DFT results

[HSE06] ZrTa4C5 in I4/mmm, tetragonal, neutral vacancy on the Zr sublattice, 50-atom supercell: density of states within about 0.4 eV of the Fermi level = 0.229 states/eV per atom
[HSE06] SrCa2O3 in P-3m1, trigonal: computed smallest direct gap = 5.319 eV
[r2SCAN] (110) MgHgTe2 surface in I-42d, tetragonal, film 13.7 angstroms in thickness: surface energy = 0.26 J/m²
[PBEsol] Ba3NiRu2Ir3As6 in F222, orthorhombic: density of states within about 0.4 eV of the Fermi level = 0.579 states/eV per atom
[LAK] HfZrSn2S8 in I-4m2, tetragonal, neutral vacancy on the Sn sublattice (site 1 of 2), relative to the pure elements, supercell of 24 atoms (remark: doubtful: it includes the strain energy of another functional's geometry): formation energy = 4.04 eV
[HISS] Ca2SiGeO6 in Fm-3m, cubic: mean electron effective mass = 0.34 electron masses
[PBEsol] (0001) Nb2Mo3 surface in R-3m, rhombohedral, film 9.2 angstroms in thickness: density of states within about 0.2 eV of the Fermi level = 0.971 states/eV per atom
[AM05] MnCu2In in Fm-3m, (110) surface, 6.5 Å film: spin polarisation near the Fermi level = -38.37 %, largest spin moment on one atom = 3.806 μB